- −2% strained Pt/Os/Ru(0001) at 220 °C: our DFT code (PBE) εd − EF -2.94 eV, lowest energy of exchange with the subsurface layer 0.44 eV, E_ads(CO) -1.46 eV, metal–CO stretching wavenumber at the top site 520 cm⁻¹, C–O stretching wavenumber of CO adsorbed at a top site 2074 cm⁻¹
- GaAs-based mixed crystal with 40% AlAs and dopant densities of 10^19.5 beryllium and 10^19.45 tellurium atoms per cm³, grown with anion share 0.7 at 900 °C: our DFT code (r²SCAN) log₁₀ solid solubility (cm⁻³) 20.52, chemical-potential supersaturation -0.259 eV
- AlInS2 in C2/c, No. 15: r²SCAN+rVV10 atomic volume 23.8 A^3/atom
- Mg2Sc in P-3m1, No. 164: DFT (r2SCAN) (remark: the magnetic order is undecided) maximum atomic magnetic moment μ_max 0.34 μB, magnetization 0.09 T, abs(P(EF)) 10 %, E(lowest non-FM order) − E(FM) 2 meV per magnetic atom
- MgWN2 in P63/mmc: hybrid DFT (HSE06) computed Eg^dir 2.41 eV
- CN/Si(111) under −2.3% strain: DFT-PBEsol ΔE_graft 0.105 eV per site
- Ga4As in P-3m1, No. 164: DFT (r2SCAN) atomic volume 22.2 A^3/atom
- cubic CsMgPO4·6H2O: DFT (r2SCAN) magnetic moment 0.00 Bohr magnetons per atom
- crystal of SnS grown at anion share 1 and a temperature of 700 °C, with sodium doping of 10^19.95 per cm³: VASP (PBEsol with hybrid band edges) base-10 logarithm of the hole concentration per cm³ 20.06, acceptor level EA 0.00140 eV, common logarithm of the compensating charge per cubic centimetre 15.37, chemical-potential supersaturation -0.274 eV
- KLaO2 in R-3m: DFT (r2SCAN) magnetic moment 0.00 Bohr magnetons per atom
- Au2Mg in I4/mmm, No. 139: DFT (r2SCAN) magnetic moment 0.00 Bohr magnetons per atom
- BiPdBa2 in Fm-3m, No. 225: DFT (r2SCAN) ΔHf -0.73 eV atom⁻¹
- Al3Pt4Ge in R3, No. 146: DFT (r2SCAN) atomic volume 14.8 A^3/atom
- BiYO2Cl2 in Imma, No. 74: r²SCAN+D4, averaged at 300 K ⟨mh*⟩ 1.53 m0
- ZnThAsN in Cmc2_1, No. 36: HSE06+D3 atomic volume 19.2 A^3/atom
- antiperovskite CdNi3C: DFT-PBEsol atomic volume 11.0 A^3/atom